Simulation summary

orthorhombic AlBN2 (Pmc21), at 4 gigapascals
functional: PET-OMat-S (machine-learned potential)
isotropic average of the lattice thermal conductivity tensor at 300 K: 65.11 W/(m K)
average κL at 300 K (isotopically pure): 66.14 W/(m K)